DFT results

According to transition-state theory on RPBE with r²SCAN+rVV10's prefactor, an isolated In adatom on Cu(110) (remark: the same calculation in r2SCAN+rVV10 missed its lab check on barriers) has a rate per path of hopping in the second easiest direction (25 °C) of 7500 s⁻¹, a rate per path of hopping in the second easiest direction (100 °C) of 390000 s⁻¹, a rate per path of hopping in the second easiest direction (250 °C) of 3.6e+07 s⁻¹ and a rate per path of hopping in the second easiest direction (400 °C) of 4.3e+08 s⁻¹.